Simulation summary

## NbCoGa2 in P4/mmm, no. 123, -3% [100] uniaxial strain
HSE06 results
density of states within about 0.2 eV of the Fermi level: 0.305 states/eV per atom
spin polarisation near the Fermi level: -35.36 %
largest spin moment on one atom: 1.299 μB
energy relative to the unstrained cell: 8.615 meV/atom
uniaxial stress, positive in tension: -6.789 GPa

## AuSn in Pm-3m, no. 221
PBEsol results
density of states within about 0.2 eV of the Fermi level: 0.418 states/eV per atom
mean Fermi velocity: 12.48 10⁵ m/s
Drude plasma energy (mean over directions): 9.246 eV
resistivity times mean free path, ρλ (mean over directions): 7.534 10⁻¹⁶ Ω m²
energy relative to the P63/mmc structure: 152.1 meV/atom

## In2Al3AsBi4 in R3m
PBEsol results
density of states within about 0.2 eV of the Fermi level: 0.088 states/eV per atom

## V2Co in I4/mcm, on the lattice of Ta2Co
BLYP results
density of states within about 0.2 eV of the Fermi level: 1.728 states/eV per atom

## Hf3Zn2In in P4/mmm, no. 123
HSE06 results
density of states within about 0.2 eV of the Fermi level: 0.628 states/eV per atom
shear modulus (Hill average): 45.49 GPa
Young's modulus (Hill average): 119.6 GPa
elastic constant C11: 141.4 GPa
elastic constant C12: 97.80 GPa
elastic constant C13: 86.26 GPa

## AlZn3 in R-3m, -3% biaxial strain in the (0001) plane
PBEsol results
density of states within about 0.2 eV of the Fermi level: 0.290 states/eV per atom
mean Fermi velocity: 13.74 10⁵ m/s

## HfZrS2Te2 in P-3m1, no. 164, +1.5% equibiaxial strain in (0001)
r2SCAN-L results
density of states within about 0.2 eV of the Fermi level: 0.300 states/eV per atom

## YPd2CuGa2 in P-3m1, no. 164
PBEsol results
density of states within about 0.2 eV of the Fermi level: 0.449 states/eV per atom
shear modulus (Hill average): 23.08 GPa
Young's modulus (Hill average): 64.96 GPa
elastic constant C11: 212.0 GPa
elastic constant C12: 117.3 GPa
elastic constant C13: 80.27 GPa

## Ru
rSCAN results
density of states within about 0.2 eV of the Fermi level: 0.770 states/eV per atom
mean Fermi velocity: 6.772 10⁵ m/s

## Mn2InAl in P4/mmm, no. 123
SCAN+rVV10 results
density of states within about 0.2 eV of the Fermi level: 0.690 states/eV per atom
mean Fermi velocity: 3.823 10⁵ m/s
spin polarisation near the Fermi level: -55.22 %
largest spin moment on one atom: 3.493 μB

## Au5Al in Cmmm, no. 65
r2SCAN results
density of states within about 0.2 eV of the Fermi level: 0.288 states/eV per atom

## Cu2SbTe in P-6m2, no. 187
PBEsol results
density of states within about 0.2 eV of the Fermi level: 0.448 states/eV per atom
Drude plasma energy (mean over directions): 7.500 eV
Drude plasma energy (in the basal plane): 7.186 eV
Drude plasma energy (along c): 8.091 eV
resistivity times mean free path, ρλ (mean over directions): 9.000 10⁻¹⁶ Ω m²
resistivity times mean free path, ρλ (in the basal plane): 9.688 10⁻¹⁶ Ω m²

## Y2ZrN3 in P-3m1, no. 164
r2SCAN+D3(BJ) results
density of states within about 0.2 eV of the Fermi level: 0.182 states/eV per atom

## Hf2Mn3Fe in R-3m, no. 166
vdW-DF-cx results
density of states within about 0.2 eV of the Fermi level: 0.983 states/eV per atom
spin polarisation near the Fermi level: 3.45 %
largest spin moment on one atom: 1.401 μB

## Cr2Mn in Cmcm, +0.8% biaxial strain in the (010) plane
WC results
density of states within about 0.2 eV of the Fermi level: 1.249 states/eV per atom

## CoAl3 in Cmcm, no. 63
PBEsol results
density of states within about 0.2 eV of the Fermi level: 0.451 states/eV per atom
shear modulus (Hill average): 63.76 GPa
Young's modulus (Hill average): 164.1 GPa
Poisson's ratio (Hill average): 0.287
longitudinal speed of sound in a polycrystal: 7.037 km/s
transverse speed of sound in a polycrystal: 3.846 km/s

## VW2 in I4/mmm
PBEsol results
density of states within about 0.2 eV of the Fermi level: 0.440 states/eV per atom
mean Fermi velocity: 7.018 10⁵ m/s

## Fe2Co3Ge in P-3m1, no. 164, -3% strain along [0001], no Poisson relaxation
LDA results
density of states within about 0.2 eV of the Fermi level: 0.790 states/eV per atom
spin polarisation near the Fermi level: -57.36 %
largest spin moment on one atom: 2.910 μB

## In4NAs2Sb in P3m1
BEEF-vdW results
density of states within about 0.2 eV of the Fermi level: 0.155 states/eV per atom

## LaZnAl in Imm2, no. 44, -2% equibiaxial strain in (001)
HSE06 results
density of states within about 0.2 eV of the Fermi level: 0.419 states/eV per atom
energy relative to the unstrained cell: 7.597 meV/atom
mean in-plane stress, positive in tension: -2.570 GPa

## CaPdAu4 in F-43m, no. 216
OFR2 results
density of states within about 0.2 eV of the Fermi level: 0.213 states/eV per atom

## Mg4Cu3In in P4/mmm, no. 123
SCAN+rVV10 results
density of states within about 0.2 eV of the Fermi level: 0.257 states/eV per atom

## SnGeSi in P-3m1, +4.5% biaxial strain in the (0001) plane
PBEsol results
density of states within about 0.2 eV of the Fermi level: 0.082 states/eV per atom
energy relative to the unstrained cell: 40.40 meV/atom
mean in-plane stress, positive in tension: 5.292 GPa

## Ti2TaRh in P4/mmm
MS1 results
density of states within about 0.2 eV of the Fermi level: 0.925 states/eV per atom
mean Fermi velocity: 3.437 10⁵ m/s

## RhCu5 in P4/mmm, no. 123
AM05 results
density of states within about 0.2 eV of the Fermi level: 0.678 states/eV per atom

## NbPt in Pmma, no. 51
HSE06 results
density of states within about 0.2 eV of the Fermi level: 0.612 states/eV per atom
mean Fermi velocity: 5.036 10⁵ m/s

## CaLuSe2 in R-3m, no. 166
r2SCAN results
density of states within about 0.2 eV of the Fermi level: 0.339 states/eV per atom
mean Fermi velocity: 6.784 10⁵ m/s
Drude plasma energy (mean over directions): 4.658 eV
Drude plasma energy (in the basal plane): 4.984 eV
Drude plasma energy (along c): 3.927 eV
resistivity times mean free path, ρλ (mean over directions): 17.77 10⁻¹⁶ Ω m²

## YFe2Ga2C in P4/mmm, -1.5% biaxial strain in the (001) plane
optB88-vdW results
density of states within about 0.2 eV of the Fermi level: 0.589 states/eV per atom
energy relative to the unstrained cell: 7.666 meV/atom
mean in-plane stress, positive in tension: -6.079 GPa

## Ru2GeAl in P4/mmm, no. 123, at the lattice parameters of Ru2GeSn
r2SCAN+rVV10 results
density of states within about 0.2 eV of the Fermi level: 0.558 states/eV per atom
mean Fermi velocity: 4.413 10⁵ m/s

## Ca2Sn2SbP in P4mm, no. 99
HSE03 results
density of states within about 0.2 eV of the Fermi level: 0.224 states/eV per atom

## YTi2 in R-3m, no. 166, at the lattice parameters of YSc2
rSCAN results
density of states within about 0.2 eV of the Fermi level: 1.579 states/eV per atom
mean Fermi velocity: 1.771 10⁵ m/s

## 2H-NbS2 in P63/mmc, no. 194, +1% [11-20] uniaxial strain
GFN1-xTB (tight binding) results
remark: doubtful: it relaxed to a cell whose proportions differ from the given one's by over 8%
density of states within about 0.2 eV of the Fermi level: 1.406 states/eV per atom
energy relative to the unstrained cell: 0.781 meV/atom
uniaxial stress, positive in tension: 1.330 GPa